First-principles data

ordered AlP₀.₆As₀.₄, thin (100)-oriented layer, about 8 Å thick ({110} on the underlying cubic axes), with Sb for the outermost As / HSE06 / VBM depth below vacuum 5.90 eV